When a (331) slab of InZrPd₂ [Fm-3m] is calculated with r²SCAN, the surface energy per unit area is 1.5 J m-2.
We ran r²SCAN on a (010) slab of Sr₂Li₃Ge₅ [Ibam] and found that its surface energy per unit area is 0.7 J m-2.
When a (001) slab of In₃ZnAu₁₂ [Pmm2] is calculated with r²SCAN, the surface energy per unit area is 0.7 J m-2.
We ran r2SCAN+rVV10 on a (100) slab of HgCs₂F₄ [I4/mmm] and found that its surface energy per unit area is 0.4 J m-2.
We ran r²SCAN on a (11-22) slab of Sc₂Se₃O₉ [P6₃/m] and found that its surface energy per unit area is 0.5 J m-2.
We ran r²SCAN on the (011) surface of Ba4Fe4O11 [Amm2] (remark: perhaps lowered by a distortion) and found that its surface energy per unit area is 0.7 J m-2.
We ran r2SCAN+rVV10 on the (111) surface of YRe2SiC [Cmcm] and found that its surface energy per unit area is 2.5 J m-2.
When a (210) slab of OsScB₂ [Pnma] is calculated with r²SCAN, the surface energy per unit area is 2.4 J m-2.
When the (103) surface of Mg7Au2In [I4/mmm] is calculated with r²SCAN, the surface energy per unit area is 0.8 J m-2.
When a (112) slab of VZrGe [I4/mmm] is calculated with GGA-PBEsol, the surface energy per unit area is 2.1 J m-2.
We ran r²SCAN on a (001) slab of ZnBa₃O₄ [Pnma] and found that its surface energy per unit area is 0.6 J m-2.
When a (101) slab of Fe₄GeAs₃ [Pm] is calculated with r²SCAN, the surface energy per unit area is 1.0 J m-2.
We ran r²SCAN on a (111) slab of InPtMg [F-43m] and found that its surface energy per unit area is 0.9 J m-2.
We ran r²SCAN on the (112) surface of Ta2Ge [I4/mcm] and found that its surface energy per unit area is 2.0 J m-2.
When a (01-12) slab of Ir₃Ti₂Mg [P-3m1] is calculated with r²SCAN, the surface energy per unit area is 1.9 J m-2.
We ran r2SCAN+rVV10 on a (310) slab of CdMg₂Se₃ [Cmc2₁] and found that its surface energy per unit area is 0.5 J m-2.
When the (110) surface of Ba7VO2(O2)7 [Cm] is calculated with r²SCAN (remark: perhaps lowered by a distortion), the surface energy per unit area is 0.3 J m-2.
When a (100) slab of orthorhombic InLaO₃ is calculated with r²SCAN, the surface energy per unit area is 1.2 J m-2.
We ran r²SCAN on a (001) slab of Ca₄GeN₄ [P2₁/c] and found that its surface energy per unit area is 1.0 J m-2.
When the (113) surface of NbPd6Al [P4/mmm] is calculated with r²SCAN, the surface energy per unit area is 1.6 J m-2.
When a (10-11) slab of GaTi₄N₂ [P6₃/mmc] is calculated with r²SCAN, the surface energy per unit area is 2.1 J m-2.
We ran r2SCAN+rVV10 on a (11-1) slab of As₄S₄ [C2/c] and found that its surface energy per unit area is 0.2 J m-2.
We ran r²SCAN on a (001) slab of AuPd₄ [Immm] and found that its surface energy per unit area is 1.6 J m-2.
We ran r²SCAN on the (201) surface of Ca5MnO6 [C2/m] and found that its surface energy per unit area is 0.9 J m-2.